{"formula": "Cu2HN", "sg": "R3m", "xc": "PBE", "lowest optical phonon at the zone centre (negative if imaginary) [cm⁻¹]": -517.8}
{"formula": "NiAs-type CrTe", "case": "under uniaxial strain of +2% in the [11-20] direction, other dimensions fixed", "xc": "WC", "density of states within about 0.2 eV of the Fermi level [states/eV per atom]": 0.469, "mean Fermi velocity [10⁵ m/s]": 3.799, "spin polarisation near the Fermi level [%]": 67.13, "largest spin moment on one atom [μB]": 3.765, "experiment": "unstrained CrTe (NiAs type, P63/mmc): ordered moment = 2.45 μB (for Cr)"}
{"formula": "Ba2HfTe4", "sg": "No. 139", "case": "+2.4% (001) biaxial strain", "xc": "r²SCAN", "remark": "doubtful: the gap is so narrow that the bands may be crossed or inverted", "calculated smallest direct gap [eV]": 0.340}
{"formula": "TiIr3O8", "sg": "Cmmm", "case": "-1% uniaxial strain along [001]", "xc": "SevenNet-0 (machine-learned potential)", "energy relative to the unstrained cell [meV/atom]": 0.621, "uniaxial stress, positive in tension [GPa]": -1.799}
{"formula": "ordered Sn0.25Si0.75O2", "sg": "No. 81", "case": "using the GeSi3O8 cell parameters", "xc": "PBE", "calculated smallest direct gap [eV]": 4.092}
{"formula": "Sr2HfZrO6", "sg": "P4/mmm", "xc": "SevenNet-0 (machine-learned potential)", "volume [Å³/atom]": 14.5}
{"formula": "Sc6InN7", "sg": "R-3m", "xc": "SevenNet-0 (machine-learned potential)", "shear modulus (Hill average) [GPa]": 91.81, "Young's modulus (Hill average) [GPa]": 234.3, "elastic constant C11 [GPa]": 312.0, "elastic constant C12 [GPa]": 117.9, "elastic constant C13 [GPa]": 101.6, "elastic constant C33 [GPa]": 303.8}
{"formula": "MnCO3", "sg": "No. 167", "case": "P = 5 GPa", "xc": "PBEsol", "lattice constant a [Å]": 4.727, "lattice constant c [Å]": 15.01, "density [g/cm³]": 3.944, "mean distance to the nearest neighbour [Å]": 1.461, "mean distance from the Mn site to its 6 nearest neighbours [Å]": 2.139, "experiment": "MnCO3 (calcite type (rhodochrosite), R-3c) at ambient pressure: a = 4.777, c = 15.664 Å (299 K, X-ray diffraction); MnCO3 (hexagonal, R-3c) at ambient pressure: density = 3.7 g/cm³ (298 K)"}